Crystal & System & Theory & Remark & s-like net spin within the atom's PAW radius [electrons] & on-site p spin magnetisation within the PAW radius [electrons] \\
\hline
amorphous InGaZnO4 & O atom (neighbours Ga at 1.91 Å (which has 5 O), Zn at 2.01 Å (4 O), In at 2.18 Å (6 O); 2.69 Å from the defect) at an O vacancy with one H 2.7 Å away (charge 0; as H on metal; the missing O was bonded to 1 In, 1 Ga and 1 Zn; the metals nearest to the vacant site are In at 2.0 Å, Zn at 2.1 Å, Zn at 2.3 Å, Zn at 3.1 Å and In at 3.2 Å) & HSE06 on r²SCAN geometries & a learned potential made the glass; the structure isn't a minimum in HSE06; it may ionize in a larger cell; this form is never the stable one in HSE06 & 0.011 & 0.039 \\